DFT results

Formula & Space group & Case & Theory & Remark & CBM effective mass [mₑ] \\
\hline
orthorhombic Pb₅S₄Te & Immm & - & DFT-PBEsol & doubtful: the gap is so narrow that the bands may be inverted & 0.14 \\
In6TeSe2S12 & I4/m & - & DFT-r2SCAN & - & 0.30 \\
rhombohedral Cs₄Na₄Tl₄Bi₃Sb & R3m & - & DFT-HSE06 & doubtful: the result may have an error that comes from the set-up or the analysis & 0.32 \\
Cs2BaSrTe2F2 & P4mm & - & DFT (LDA) & - & 1.15 \\
tetragonal Rb₂PoCl₆ & I4/m & - & DFT (LDA) & - & 0.77 \\
Sn2SiGeN4 & Cm & - & DFT-PBEsol & - & 0.28 \\
monoclinic InGaAl₈As₈Sb₂ & Pm & - & DFT-PBEsol & - & 0.08 \\
rhombohedral SrIn₂SnO₆ & R-3 & - & DFT-r2SCAN & - & 0.34 \\
Sn3ZnO4 & Amm2 & sheet, 3 layers & HISS & doubtful & 0.69 \\
trigonal Mg₂HgZnS₄ & P3m1 & - & DFT-PBEsol & - & 0.17 \\
triclinic Re₂SeTe₃ & P-1 & - & rVV10 & doubtful: two programs disagree under rVV10 & 1.11 \\
orthorhombic HgP₂ & Pna2₁ & - & GAM & doubtful & 0.26 \\
rhombohedral CaBi₂S₄ & R-3m & - & DFT-r2SCAN & - & 0.31 \\
tetragonal CsAlTe₂ & I4/mcm & - & DFT (LDA) & doubtful & 0.42 \\
tetragonal Cd₂Zn₃S₄Se & I-4m2 & - & DFT-PBEsol & - & 0.13 \\
rhombohedral Ba₂AuO₂I & R-3m & - & revTPSS & - & 0.61 \\